Calculated properties

crystal & space group & case & method & result \\
\hline
CsUO3Br & P21/m & +3% uniaxial strain along [010] & r²SCAN & lattice parameter a 7.715 Å; b lattice parameter 4.312 Å; unit-cell edge length c 9.257 Å; ρ$_{calc}$ 5.583 g/cm3; mean NN distance 2.289 Å; shortest Br nearest-neighbour distance 3.074 Å \\
CoNiSi$_2$ & P2$_1$ & +1.2% biaxial strain in the (010) plane & r²SCAN & maximum first-shell Ni–neighbour separation r$_{max}$ 2.769 Å; strain component in the direction normal to (010) -1.023 % \\
CaTaNbFe$_3$ & I4/mmm & on the lattice of CaTaNbRu3 & HSE & calculated band gap 0.0 eV \\
MgSn3S4 & R-3m & on the lattice of MgPb3S4 & r²SCAN & mean NN distance 2.867 Å; average distance from the Sn site to its 6 nearest neighbors 2.952 Å \\
TiAu$_5$As & P4/mmm & - & PBEsol+DMFT & calculated band gap 0.0 eV \\
Cs$_2$Hg$_2$S$_3$ & C2/m & - & r²SCAN & mean atomic volume 32 Å^3/atom \\
Ti$_2$FeIr$_2$CuGa$_2$ & P-4m2 & -0.5% biaxial strain in the (001) plane & BEEF-vdW & total magnetic moment per atom 0.2 μB/atom \\
C7H8N4Te & P21 & -3% biaxial strain in the (010) plane & HSE06+D3 & maximum first-shell C–neighbour separation r$_{max}$ 1.416 Å \\